Computed values

HSE06 run on Hf2Mg3Sc6Te16 in #12 finished: calculated least direct gap = 0.99 eV, calculated band gap with spin-orbit coupling = 0.66 eV